| Compound | Space group | Functional | Result |
|---|---|---|---|
| CaNb4O8 | Cm | r2SCAN+rVV10 | formation enthalpy -2.9 eV per atom |
| CoNiSi3 | No. 186 | r2SCAN | mean E_vac for a set of vacancies 1.86 eV |
| CdSnAsP | Cc | HSE06 | calculated minimum direct energy gap 0.73 eV; calculated band gap including spin-orbit coupling 0.69 eV |
| Pd5Al2Si | No. 55 | LDA | total magnetic moment per atom 0.0 μB/atom |